formula	space group	system	functional	result
Ba2ZrTiO6	P4/mmm	-1.6% biaxial strain in the (110) plane	SevenNet-0+D3(BJ) (machine-learned potential)	E_strained − E_unstrained 7.795 meV atom⁻¹; average in-plane stress (σxx + σyy)/2 (tensile > 0) -5.732 GPa
Ga4Al2P3As3	No. 156	uniaxially strained by +1% along [11-20], zero transverse strain	DFT (PBEsol)	theoretical VBM–CBM gap 0.67 eV